| Compound | Symmetry | Theory | Result |
|---|---|---|---|
| Fe3Mo3Ge2 | R32 | PET-OMat-S (machine-learned potential) | Voigt–Reuss–Hill shear modulus 54.05 GPa; Young's modulus (Voigt–Reuss–Hill average) 148.7 GPa; maximum zone-centre phonon frequency ω_max of the modelled cell 285.6 cm⁻¹; ΔE_mix vs. Pm-3n Fe3Ge and Pm-3n Mo3Ge 158.1 meV per atom; νH 0.375; longitudinal wave velocity of the polycrystalline aggregate 5.417 km s⁻¹ |
| Ga2Al2As3Sb | Fmm2 | MACE-MPA-0 (machine-learned potential) | Voigt–Reuss–Hill shear modulus 29.90 GPa; Young's modulus (Voigt–Reuss–Hill average) 77.34 GPa; νH 0.294; empirical Vickers hardness estimate 4.514 GPa; longitudinal wave velocity of the polycrystalline aggregate 4.770 km s⁻¹; transverse sound velocity vt of the polycrystalline aggregate 2.579 km s⁻¹ |
| HfZrN2 | P-3m1 | SevenNet-0 (machine-learned potential) | Voigt–Reuss–Hill shear modulus 106.3 GPa; Young's modulus (Voigt–Reuss–Hill average) 280.6 GPa; C11 387.7 GPa; C12 193.0 GPa; C13 174.8 GPa; C33 484.2 GPa |
| ZnPt2Si2 | C2/m | PET-OMAD-S (machine-learned potential) | Voigt–Reuss–Hill shear modulus 60.57 GPa; Young's modulus (Voigt–Reuss–Hill average) 160.6 GPa; νH 0.326; longitudinal wave velocity of the polycrystalline aggregate 4.678 km s⁻¹; transverse sound velocity vt of the polycrystalline aggregate 2.378 km s⁻¹; Debye temperature from elastic constants 315.8 K |
| Po3Se4S2 | P1 | PET-MAD-S 1.6+D3(BJ) (machine-learned potential) | Voigt–Reuss–Hill shear modulus 10.60 GPa; Young's modulus (Voigt–Reuss–Hill average) 27.53 GPa; maximum zone-centre phonon frequency ω_max of the modelled cell 293.3 cm⁻¹; ΔE_mix vs. C2/m PoSe2 and C2/m PoS2 9.824 meV per atom; νH 0.299 |
| BeZnIBr3 | P1 | rVV10 | Voigt–Reuss–Hill shear modulus 5.49 GPa; Young's modulus (Voigt–Reuss–Hill average) 14.33 GPa; maximum zone-centre phonon frequency ω_max of the modelled cell 455.6 cm⁻¹; ΔE_mix vs. I222 BeZnI4 and I222 BeZnBr4 3.425 meV per atom; νH 0.305 |
| Ca2RhAuN | P4/mmm | PET-OMat-S (machine-learned potential) | Voigt–Reuss–Hill shear modulus 42.50 GPa; Young's modulus (Voigt–Reuss–Hill average) 108.4 GPa; C11 121.4 GPa; C12 29.71 GPa; C13 43.59 GPa; C33 318.3 GPa |
| GdScO2 | R-3m | r2SCAN | Voigt–Reuss–Hill shear modulus 54.08 GPa; Young's modulus (Voigt–Reuss–Hill average) 140.9 GPa; C11 173.6 GPa; C12 67.25 GPa; C13 89.76 GPa; C33 262.9 GPa |
| In2PbGeTe2 | Cm | rVV10 | Voigt–Reuss–Hill shear modulus 12.07 GPa; Young's modulus (Voigt–Reuss–Hill average) 31.47 GPa; νH 0.304 |
| WGeO4 | I4_1md | PET-OMAD-S (machine-learned potential) | Voigt–Reuss–Hill shear modulus 91.23 GPa; Young's modulus (Voigt–Reuss–Hill average) 223.4 GPa; maximum zone-centre phonon frequency ω_max of the modelled cell 791.6 cm⁻¹; νH 0.224; longitudinal wave velocity of the polycrystalline aggregate 5.567 km s⁻¹; transverse sound velocity vt of the polycrystalline aggregate 3.319 km s⁻¹ |
| Y3Ag4InS8 | C2/m | MACE-MPA-0 (machine-learned potential) | Voigt–Reuss–Hill shear modulus 9.05 GPa; Young's modulus (Voigt–Reuss–Hill average) 25.57 GPa; νH 0.412; longitudinal wave velocity of the polycrystalline aggregate 3.835 km s⁻¹; transverse sound velocity vt of the polycrystalline aggregate 1.482 km s⁻¹; Debye temperature from elastic constants 166.9 K |
| BaFeSeO6 | P312 | PBEsol | Voigt–Reuss–Hill shear modulus 48.67 GPa; Young's modulus (Voigt–Reuss–Hill average) 127.3 GPa; C11 229.5 GPa; C12 100.9 GPa; C13 58.42 GPa; C33 143.8 GPa |